Simulation summary

| Crystal | Space group | Theory | DOS near E_F (about ±0.2 eV) [states/eV per atom] |
|---|---|---|---|
| tetragonal intermetallic W5V2 | I4/mmm | MS-B86bl | 0.506 |